## MoP2 (Cmc21), substitutional Gd impurity at the Mo site, sublattice concentration 1/12
r²SCAN results
remark: doubtful: it includes the strain energy of another functional's geometry
substitution energy E_sub: 1.25 eV

## W2La2O9 (P-1), substitutional Hf impurity at the W site (5-fold site), sublattice concentration 1/4
r²SCAN+D3(BJ) results
substitution energy E_sub: 1.27 eV